{"formula": "α-cristobalite SiO₂(101) with a single-silanol density of 4.9 nm⁻²", "case": "reaction O-SiH2I* + H2O2 → O-SiHI(OH)* + H2O (oxidant's insertion; following O-H* + SiH2I2 → O-SiH2I* + HI; the grafted Si is bonded to one O of the surface), 1.63 nm² supercell", "xc": "transition-state theory on r2SCAN+rVV10", "remark": "not checked against measurements; a lower path may exist; other bonds change too", "lg(r/s⁻¹) per vacant site for reaction from the gas phase at 100 °C and 1 Torr": 3.5, "lg(r/s⁻¹) per vacant site for reaction from the gas phase at 200 °C and 1 Torr": 2.9, "lg(r/s⁻¹) per vacant site for reaction from the gas phase at 300 °C and 1 Torr": 2.6, "lg(r/s⁻¹) per vacant site for reaction from the gas phase at 400 °C and 1 Torr": 2.4, "log10 surface reaction rate constant (s⁻¹, from the adsorbed state, 100 °C)": 5.7, "log10 surface reaction rate constant (s⁻¹, from the adsorbed state, 200 °C)": 7.0}